Simulation summary

formula; space group; method; result
Li2MgSn2Te4; R-3m; r2SCAN, of the electrons alone, at long wavelengths; "Δn 0.324; n 3.467"
AgNbO3; R3c; HSE06, of the electrons alone, at long wavelengths; "Δn 0.125; n 2.300"
orthorhombic Al3GaLiP3S2; Cmc2_1; r2SCANh, of the electrons alone, at long wavelengths; "Δn 0.185; n 2.421"
monoclinic AuCs2O4P; C2/m; r2SCAN, of the electrons alone, at long wavelengths; "Δn 0.323; n 1.741"
tetragonal Ba2FHfO4Rb; I4/mcm; r2SCAN, of the electrons alone, at long wavelengths; "Δn 0.083; n 1.802"
MgCdO2; R-3m; r2SCANh, of the electrons alone, at long wavelengths; "Δn 0.030; n 1.989"
ScVO3; Pnma; HSE06, on the structure from r2SCAN+U, of the electrons alone, at long wavelengths; Δn 0.206
rhombohedral InNaS2; R-3m; r2SCAN, of the electrons alone, at long wavelengths; "Δn 0.323; n 2.311"